Calculated properties

[HISS] an O vacancy with added F near the interface of amorphous ZrO2 on amorphous Al2O3, 0.1 Å into the amorphous Al2O3 from interface 1 (remark: one site in one model; the defect moves or rebonds away from this site; includes a wider rearrangement of the stack; involves a charge at which the stack's own anions bond to each other; the same calculation in HSE06 missed its lab check): +3/+1 trap level above the valence band edge of amorphous ZrO₂ = 1.07 eV